Calculated properties

phosphorus substituting for scandium at the coincidence interface of Al3Sc(111) with N-terminated wurtzite-type AlN(000-1) (solute coverage 1 atom per 1.16 nm², 4:13 coincidence cell, 13.9° rotation, AlN strained 3.2% and 3.2%) was studied in r²SCAN (remark: not checked against measurements; an idealized interface, with no sites tried inside the AlN; the conductor would break within itself first; the fracture surfaces are metastable), where its E_FS^seg, bulk Al3Sc substitutional site to Al3Sc fracture surface (negative if bound) equals -2.73 eV.

Within r²SCAN, Ti in place of Sc at the Al3Sc(111)/SiC(111) (3C polytype, Si-terminated) coincidence interface (solute coverage 1 atom per 1.16 nm², 4:13 coincidence cell, 13.9° rotation, SiC strained 4.1% and 4.1%) (remark: not checked against measurements; an idealized interface, with no sites tried inside the SiC; the conductor would break within itself first; includes a transfer of charge that parted faces wouldn't have) is found to have a solute energy on the SiC fracture surface minus that on a substitutional site in bulk Al3Sc of 1.92 eV.